Calculated properties

With HSE06, we obtain for the HfNiGa (101̄0) surface (P6̄2m, No. 189) (film 17.6 angstroms in thickness) (remark: doubtful: it includes the strain energy of another functional's geometry) a surface energy σ of 2.4 J m-2.
Calculations on Hf₂Zr₃NbN₆ (P4mm, No. 99) with HSE06 yield a density of states within about 0.4 eV of the Fermi energy of 0.277 states/eV per atom.
Calculations on La substituting for Ba (site 1 of 2) in 6H-BaRuO3 (P63/mmc) (1 in 6) with LDA (remark: doubtful: it includes the strain energy of another functional's geometry) yield a substitutional energy of -1.3 eV.
With SevenNet-l3i5 (machine-learned potential), we obtain for ordered Nb₂W₂.₅Mo₀.₅ (P4/mmm, No. 123) (remark: without LO-TO splitting) a highest optical phonon frequency at Γ of 208 cm^-1.